Computed values

At the DD-PBE0 on HSE06 geometries level, substitutional germanium on the lanthanum site paired with substitutional germanium on the lanthanum site in hexagonal La₂O₃ (charge -1, spin 1/2, about C1 symmetry, nucleus: La with 7 O at 2.33 to 2.88 Å, 3.81 Å from the atom with the most spin) (remark: this charge is never the stable one; the isotropic part lacks core polarization) shows an A_iso(¹³⁹La) of 46.2 MHz and an anisotropic ¹³⁹La hyperfine coupling constant b (A∥ = a + 2b) of 3.03 MHz.